{"compound": "cubic Cs2LiScCl6", "space_group": "Fm-3m", "method": "r2SCAN+rVV10", "highest vibration at Γ, without the longitudinal shift [cm⁻¹]": 305, "strongest Raman line between 120 and 400 cm⁻¹ [cm⁻¹]": 160, "scattering efficiency of the strongest Raman line between 120 and 400 cm⁻¹ [10⁻⁹ per cm and steradian]": 127.9, "scattering efficiency of all the Raman lines between 120 and 400 cm⁻¹, longitudinal ones aside [10⁻⁹ per cm and steradian]": 217.3, "share of the strongest Raman line between 120 and 400 cm⁻¹ in the spectrum's area [%]": 58}
{"compound": "monoclinic GeClF", "space_group": "P2_1/c", "method": "r2SCAN+rVV10", "highest vibration at Γ, without the longitudinal shift [cm⁻¹]": 452, "strongest Raman line between 120 and 400 cm⁻¹ [cm⁻¹]": 284, "scattering efficiency of the strongest Raman line between 120 and 400 cm⁻¹ [10⁻⁹ per cm and steradian]": 456.2, "scattering efficiency of all the Raman lines between 120 and 400 cm⁻¹, longitudinal ones aside [10⁻⁹ per cm and steradian]": 815.9, "share of the strongest Raman line between 120 and 400 cm⁻¹ in the spectrum's area [%]": 32}
{"compound": "trigonal Li5PdCuSi2", "space_group": "P3m1", "method": "r2SCAN", "highest vibration at Γ, without the longitudinal shift [cm⁻¹]": 447, "lowest optical vibration [cm⁻¹]": 80, "root-mean-square frequency of the vibrations [cm⁻¹]": 295}
{"compound": "monoclinic ordered Sn0.5Ge0.5F2", "space_group": "P2_1", "method": "r2SCAN+rVV10", "highest vibration at Γ, without the longitudinal shift [cm⁻¹]": 501, "strongest Raman line between 120 and 400 cm⁻¹ [cm⁻¹]": 387, "scattering efficiency of the strongest Raman line between 120 and 400 cm⁻¹ [10⁻⁹ per cm and steradian]": 53.8, "scattering efficiency of all the Raman lines between 120 and 400 cm⁻¹, longitudinal ones aside [10⁻⁹ per cm and steradian]": 232.8, "share of the strongest Raman line between 120 and 400 cm⁻¹ in the spectrum's area [%]": 13}